DFT results

[r²SCAN] monoclinic Na2TiMoO6 (space group No. 5): density = 3.76 g/cm³, energy above competing phases = 103 meV/atom, cohesive energy = 5.41 eV/atom